Within DFT-r2SCAN, NbWZn4 (F-43m) is found to have an unscreened Drude plasma frequency ħω_p of 3.67 eV, a lowest plasmon excitation energy of 17.03 eV, a solar absorptance α$_s$ (opaque) of 46 %, a light transmittance τ$_v$ of a 10 nm layer of 21 % and an average interband dielectric loss factor ε″ over the 800–2500 nm band of 30.

Within DFT-r2SCAN, MgAg$_8$Ga$_4$ (C2/m, No. 12) is found to have an unscreened Drude plasma frequency ħω_p of 6.33 eV, a lowest principal unscreened plasma frequency of 6.11 eV, a lowest plasmon excitation energy of 9.99 eV, a plasmonic quality factor −ε$_1$/ε$_2$ at 633 nm of 1.0, a solar absorptance α$_s$ (opaque) of 22 % and a light transmittance τ$_v$ of a 10 nm layer of 24 %.

Within DFT-r2SCAN, CaPd$_4$Sb$_2$ (P4$_2$/mnm, No. 136) is found to have an unscreened Drude plasma frequency ħω_p of 3.50 eV, a lowest principal unscreened plasma frequency of 3.02 eV, a lowest plasmon excitation energy of 13.11 eV, a plasmonic quality factor −ε$_1$/ε$_2$ at 633 nm of 0.51, a solar absorptance α$_s$ (opaque) of 38 % and a light transmittance τ$_v$ of a 10 nm layer of 36 %.

Within DFT-r2SCAN, Ti3TaGa2C2 (P3m1) is found to have an unscreened Drude plasma frequency ħω_p of 3.18 eV, a lowest principal unscreened plasma frequency of 2.54 eV, a lowest plasmon excitation energy of 17.20 eV, a solar absorptance α$_s$ (opaque) of 48 %, a light transmittance τ$_v$ of a 10 nm layer of 24 % and an energy width ΔE of the hyperbolic window of 0.00 eV.

Within DFT-r2SCAN, Zr$_2$Al (Cmcm, No. 63) is found to have an unscreened Drude plasma frequency ħω_p of 3.40 eV, a lowest principal unscreened plasma frequency of 2.79 eV, a lowest plasmon excitation energy of 15.91 eV, a plasmonic quality factor −ε$_1$/ε$_2$ at 633 nm of 0.05, a solar absorptance α$_s$ (opaque) of 40 % and a light transmittance τ$_v$ of a 10 nm layer of 20 %.

ZrNiAs (Pnma, No. 62) was studied in DFT-r2SCAN, where its unscreened Drude plasma frequency ħω_p equals 2.73 eV, its lowest principal unscreened plasma frequency equals 2.38 eV, its lowest plasmon excitation energy equals 19.57 eV, its solar absorptance α$_s$ (opaque) equals 49 %, its light transmittance τ$_v$ of a 10 nm layer equals 24 % and its energy width ΔE of the hyperbolic window equals 0.00 eV.

Zr$_2$Ni$_5$Ir (Pbam, No. 55) was studied in DFT-r2SCAN, where its unscreened Drude plasma frequency ħω_p equals 3.27 eV, its lowest principal unscreened plasma frequency equals 3.00 eV, its lowest plasmon excitation energy equals 14.89 eV, its solar absorptance α$_s$ (opaque) equals 41 %, its light transmittance τ$_v$ of a 10 nm layer equals 10 % and its energy width ΔE of the hyperbolic window equals 0.00 eV.

Within DFT-r2SCAN, VRhIrGa (I-4m2, No. 119) is found to have an unscreened Drude plasma frequency ħω_p of 3.73 eV, a lowest principal unscreened plasma frequency of 2.57 eV, a lowest plasmon excitation energy of 13.81 eV, a solar absorptance α$_s$ (opaque) of 42 %, a light transmittance τ$_v$ of a 10 nm layer of 12 % and an energy width ΔE of the hyperbolic window of 0.00 eV.

Y$_5$AgS$_4$ (C2/m, No. 12) was studied in DFT-r2SCAN, where its unscreened Drude plasma frequency ħω_p equals 2.92 eV, its lowest principal unscreened plasma frequency equals 2.57 eV, its lowest plasmon excitation energy equals 15.21 eV, its plasmonic quality factor −ε$_1$/ε$_2$ at 633 nm equals 0.66, its solar absorptance α$_s$ (opaque) equals 43 % and its light transmittance τ$_v$ of a 10 nm layer equals 47 %.

Within DFT-r2SCAN, CaGeSi (R-3m, No. 166) is found to have an unscreened Drude plasma frequency ħω_p of 1.95 eV, a lowest principal unscreened plasma frequency of 1.68 eV, a lowest plasmon excitation energy of 0.64 eV, an interband transition threshold of 0.80 eV, an energy width of the transparent range above the plasmon of 0.16 eV and a solar absorptance α$_s$ (opaque) of 60 %.

Within DFT-r2SCAN, Y2Zr3Si4 (P21/c) is found to have an unscreened Drude plasma frequency ħω_p of 2.17 eV, a lowest principal unscreened plasma frequency of 2.10 eV, a lowest plasmon excitation energy of 16.44 eV, a solar absorptance α$_s$ (opaque) of 51 %, a light transmittance τ$_v$ of a 10 nm layer of 30 % and an energy width ΔE of the hyperbolic window of 0.00 eV.

V$_6$CoPt (Pm-3, No. 200) was studied in DFT-r2SCAN, where its unscreened Drude plasma frequency ħω_p equals 3.22 eV, its lowest plasmon excitation energy equals 11.68 eV, its plasmonic quality factor −ε$_1$/ε$_2$ at 633 nm equals 0.33, its solar absorptance α$_s$ (opaque) equals 32 %, its light transmittance τ$_v$ of a 10 nm layer equals 13 % and its average interband dielectric loss factor ε″ over the 800–2500 nm band equals 69.

MgPd$_5$As$_2$ (C2/m, No. 12) was studied in DFT-r2SCAN, where its unscreened Drude plasma frequency ħω_p equals 4.02 eV, its lowest principal unscreened plasma frequency equals 3.70 eV, its plasmonic quality factor −ε$_1$/ε$_2$ at 633 nm equals 0.23, its solar absorptance α$_s$ (opaque) equals 40 %, its light transmittance τ$_v$ of a 10 nm layer equals 29 % and its energy width ΔE of the hyperbolic window equals 0.00 eV.

Within DFT-r2SCAN, Sr$_2$HfPt$_4$Ga$_3$ (P-4m2, No. 115) is found to have an unscreened Drude plasma frequency ħω_p of 3.13 eV, a lowest principal unscreened plasma frequency of 1.49 eV, a lowest plasmon excitation energy of 13.23 eV, a plasmonic quality factor −ε$_1$/ε$_2$ at 633 nm of 0.53, a solar absorptance α$_s$ (opaque) of 42 % and a light transmittance τ$_v$ of a 10 nm layer of 38 %.

Ni$_2$GeP (Pnma, No. 62) was studied in DFT-r2SCAN, where its unscreened Drude plasma frequency ħω_p equals 4.63 eV, its lowest principal unscreened plasma frequency equals 3.40 eV, its lowest plasmon excitation energy equals 20.09 eV, its plasmonic quality factor −ε$_1$/ε$_2$ at 633 nm equals 0.33, its solar absorptance α$_s$ (opaque) equals 39 % and its light transmittance τ$_v$ of a 10 nm layer equals 26 %.

Within DFT-r2SCAN, Ni$_3$Ge$_4$ (C2/m, No. 12) is found to have an unscreened Drude plasma frequency ħω_p of 4.64 eV, a lowest principal unscreened plasma frequency of 3.38 eV, a lowest plasmon excitation energy of 18.68 eV, a solar absorptance α$_s$ (opaque) of 41 %, a light transmittance τ$_v$ of a 10 nm layer of 21 % and an energy width ΔE of the hyperbolic window of 0.00 eV.

Within DFT-r2SCAN, EuTl$_2$ (P6$_3$/mmc, No. 194) is found to have an unscreened Drude plasma frequency ħω_p of 2.06 eV, a lowest principal unscreened plasma frequency of 1.66 eV, a lowest plasmon excitation energy of 9.85 eV, a plasmonic quality factor −ε$_1$/ε$_2$ at 633 nm of 0.14, a solar absorptance α$_s$ (opaque) of 39 % and a light transmittance τ$_v$ of a 10 nm layer of 16 %.

Pd6Cu2Ag (P-6m2) was studied in DFT-r2SCAN, where its unscreened Drude plasma frequency ħω_p equals 6.19 eV, its lowest principal unscreened plasma frequency equals 4.61 eV, its plasmonic quality factor −ε$_1$/ε$_2$ at 633 nm equals 0.57, its solar absorptance α$_s$ (opaque) equals 31 %, its light transmittance τ$_v$ of a 10 nm layer equals 27 % and its energy width ΔE of the hyperbolic window equals 0.00 eV.

Th$_2$CoAu (P2$_1$/m, No. 11) was studied in DFT-r2SCAN, where its unscreened Drude plasma frequency ħω_p equals 3.91 eV, its lowest principal unscreened plasma frequency equals 3.60 eV, its lowest plasmon excitation energy equals 13.18 eV, its plasmonic quality factor −ε$_1$/ε$_2$ at 633 nm equals 0.21, its solar absorptance α$_s$ (opaque) equals 35 % and its light transmittance τ$_v$ of a 10 nm layer equals 19 %.

Sc$_4$Ru$_3$Au (P4/mmm, No. 123) was studied in DFT-r2SCAN, where its unscreened Drude plasma frequency ħω_p equals 4.38 eV, its lowest principal unscreened plasma frequency equals 4.19 eV, its lowest plasmon excitation energy equals 11.31 eV, its plasmonic quality factor −ε$_1$/ε$_2$ at 633 nm equals 0.25, its solar absorptance α$_s$ (opaque) equals 41 % and its light transmittance τ$_v$ of a 10 nm layer equals 36 %.

Within DFT-r2SCAN, Cu$_5$Au$_2$Ga (I4/mmm, No. 139) is found to have an unscreened Drude plasma frequency ħω_p of 7.93 eV, a lowest principal unscreened plasma frequency of 7.81 eV, a lowest plasmon excitation energy of 12.85 eV, a plasmonic quality factor −ε$_1$/ε$_2$ at 633 nm of 2.4, a solar absorptance α$_s$ (opaque) of 21 % and a light transmittance τ$_v$ of a 10 nm layer of 45 %.

HfTiPd (P4/nmm, No. 129) was studied in DFT-r2SCAN, where its unscreened Drude plasma frequency ħω_p equals 4.28 eV, its lowest principal unscreened plasma frequency equals 3.50 eV, its lowest plasmon excitation energy equals 13.53 eV, its plasmonic quality factor −ε$_1$/ε$_2$ at 633 nm equals 0.42, its solar absorptance α$_s$ (opaque) equals 40 % and its light transmittance τ$_v$ of a 10 nm layer equals 24 %.

Within DFT-r2SCAN, Sr2Pt3Ge (R-3m) is found to have an unscreened Drude plasma frequency ħω_p of 5.29 eV, a lowest principal unscreened plasma frequency of 4.30 eV, a lowest plasmon excitation energy of 12.67 eV, a plasmonic quality factor −ε$_1$/ε$_2$ at 633 nm of 0.61, a solar absorptance α$_s$ (opaque) of 34 % and a light transmittance τ$_v$ of a 10 nm layer of 35 %.

Within DFT-r2SCAN, La3MgGa2 (P4/mmm) is found to have an unscreened Drude plasma frequency ħω_p of 2.94 eV, a lowest plasmon excitation energy of 11.34 eV, a plasmonic quality factor −ε$_1$/ε$_2$ at 633 nm of 0.19, a solar absorptance α$_s$ (opaque) of 38 %, a light transmittance τ$_v$ of a 10 nm layer of 21 % and an energy width ΔE of the hyperbolic window of 0.00 eV.

Within DFT-r2SCAN, CoRu$_2$Ga$_3$ (P4/mmm, No. 123) is found to have an unscreened Drude plasma frequency ħω_p of 4.94 eV, a lowest plasmon excitation energy of 20.37 eV, a plasmonic quality factor −ε$_1$/ε$_2$ at 633 nm of 0.05, a solar absorptance α$_s$ (opaque) of 43 %, a light transmittance τ$_v$ of a 10 nm layer of 38 % and an average interband dielectric loss factor ε″ over the 800–2500 nm band of 25.

Ni$_2$Si (P4/nmm, No. 129) was studied in DFT-r2SCAN, where its unscreened Drude plasma frequency ħω_p equals 3.34 eV, its lowest principal unscreened plasma frequency equals 3.05 eV, its lowest plasmon excitation energy equals 19.10 eV, its plasmonic quality factor −ε$_1$/ε$_2$ at 633 nm equals 0.05, its solar absorptance α$_s$ (opaque) equals 42 % and its light transmittance τ$_v$ of a 10 nm layer equals 24 %. In the lab, Ni2Si (Pnma) shows a plasma energy of 2.4 eV (optical).

Pd3PtGe4 (Pm) was studied in DFT-r2SCAN, where its unscreened Drude plasma frequency ħω_p equals 4.86 eV, its lowest principal unscreened plasma frequency equals 4.36 eV, its lowest plasmon excitation energy equals 17.88 eV, its solar absorptance α$_s$ (opaque) equals 42 %, its light transmittance τ$_v$ of a 10 nm layer equals 20 % and its energy width ΔE of the hyperbolic window equals 0.00 eV.

Nb$_5$GaB$_2$ (I4/mcm, No. 140) was studied in DFT-r2SCAN, where its unscreened Drude plasma frequency ħω_p equals 2.69 eV, its lowest principal unscreened plasma frequency equals 2.32 eV, its lowest plasmon excitation energy equals 20.77 eV, its solar absorptance α$_s$ (opaque) equals 44 %, its light transmittance τ$_v$ of a 10 nm layer equals 21 % and its energy width ΔE of the hyperbolic window equals 0.00 eV.

SrNi2P (R-3m) was studied in DFT-r2SCAN, where its unscreened Drude plasma frequency ħω_p equals 4.98 eV, its lowest principal unscreened plasma frequency equals 1.12 eV, its lowest plasmon excitation energy equals 13.64 eV, its solar absorptance α$_s$ (opaque) equals 45 %, its light transmittance τ$_v$ of a 10 nm layer equals 40 % and its energy width ΔE of the hyperbolic window equals 0.97 eV.

La$_2$PtSn$_4$ (Amm2, No. 38) was studied in DFT-r2SCAN, where its unscreened Drude plasma frequency ħω_p equals 3.62 eV, its lowest principal unscreened plasma frequency equals 2.80 eV, its lowest plasmon excitation energy equals 12.79 eV, its solar absorptance α$_s$ (opaque) equals 47 %, its light transmittance τ$_v$ of a 10 nm layer equals 24 % and its energy width ΔE of the hyperbolic window equals 0.00 eV.

Within DFT-r2SCAN, Ce3Ni2B2N3 (I4/mmm) is found to have an unscreened Drude plasma frequency ħω_p of 3.01 eV, a lowest principal unscreened plasma frequency of 2.17 eV, a lowest plasmon excitation energy of 13.96 eV, a solar absorptance α$_s$ (opaque) of 52 %, a light transmittance τ$_v$ of a 10 nm layer of 38 % and an energy width ΔE of the hyperbolic window of 0.00 eV.

SrCaCu2Si2 (P-3m1) was studied in DFT-r2SCAN, where its unscreened Drude plasma frequency ħω_p equals 4.98 eV, its lowest principal unscreened plasma frequency equals 1.12 eV, its lowest plasmon excitation energy equals 3.25 eV, its energy width of the transparent range above the plasmon equals 0.00 eV, its plasmonic quality factor −ε$_1$/ε$_2$ at 633 nm equals 0.77 and its solar absorptance α$_s$ (opaque) equals 39 %.